| formula | space group | system | theory | remark | result |
|---|---|---|---|---|---|
| Y,Nb-codoped polar orthorhombic Hf0.5Zr0.5O2 (Pca2₁) with 12.5% Y and 12.5% Nb on the cation sites | - | unstressed, disorder represented by a single Hf12Zr12Y4Nb4O64 quasirandom cell | HSE06 | not checked against measurements | arithmetic mean of the Voigt and Reuss bulk moduli 171 GPa; G_VRH 98 GPa |
| amorphous InGaZnO4 (cooled at 270 K/ps) | - | O atom (bonded to 2 Ga and 1 Zn; 3.55 Å from the defect) at an O vacancy holding two H (charge 0; as two H on metals; the missing O was bonded to 2 In and 2 Zn; nearest metals Zn at 1.8 Å, Zn at 2.0 Å, In at 2.2 Å, Ga at 3.4 Å and Ga at 3.5 Å) | r²SCAN | not checked against measurements; a learned potential made the glass; includes a lasting rearrangement of the glass; with the core hole its sign may differ | initial-state contribution to the O 1s binding energy shift from the average over O atoms in the defect-free film -0.15 eV; initial-state O 1s core-level shift (CLS) from the same atom's binding energy in the pristine structure -0.27 eV |
| reaction Rh(CH2CHCH2)(CO)2(g) + 21/2 H2O2(g) → Rh(s) + 5 CO2(g) + 13 H2O(g) | - | - | RPBE//rev-vdW-DF2 | this method missed its lab check, putting depositions too far uphill | reaction energy (electronic) -34.29 eV; ΔrG at 200 °C, pi = 1 bar for every gas -38.31 eV; ΔrG at 300 °C, pi = 1 bar for every gas -39.12 eV; ΔrG at 400 °C, pi = 1 bar for every gas -39.90 eV |
| bixbyite In2O3 | Ia-3 | Cu on In's site, in its lowest form at each charge | r²SCAN | not checked against measurements | relaxation volume at charge -1, Fermi level at the top of the valence band -3.3 Å^3; ΔV_rel (q = -1, EF = EC) -8.7 Å^3 |
| CH3C(ads) on the mixed Mo–Si termination of tetragonal MoSi2(110) | - | - | rev-vdW-DF2 | - | nearest-neighbour C_ads–Si_surf distance 1.86 Å; nearest-neighbour C_ads–Mo_surf distance 2.57 Å; C–C bond distance in the adsorbate 1.51 Å; C–H bond distance in the adsorbate 1.10 Å |
| MgO in the rock-salt structure with Be occupying 1 of the 16 Mg sites in the cell | - | R3m phase, (001) film, biaxial strain of 0% | LDA | not checked against measurements | deformation energy vs. the unstressed lattice 0.0 meV per formula unit; avg. in-plane stress (tensile +, compressive −) 0.0 GPa |
| 4H-SiC | P63mc | B on C's site, in its lowest form at each charge | r²SCAN | not checked against measurements | lowest principal elastic dipole moment at charge 0 (positive sign: defect expands the lattice) 0.9 eV; middle principal value of the elastic dipole tensor Pij at q = 0 (positive = expands the crystal) 9.7 eV; maximum eigenvalue of the elastic dipole tensor Pij for q = 0 (positive = expansive) 9.9 eV |
| reaction TiH(N(CH3)2)2Cl* → Ti(N(CH3)2)2Cl* + H* on Al-terminated γ-TiAl(110) | - | - | r²SCAN+rVV10//rev-vdW-DF2 | the same calculation in rev-vdW-DF2 missed its lab check; the slab's lower magnetic state isn't used | activation barrier relative to the adsorbed reactant 0.28 eV |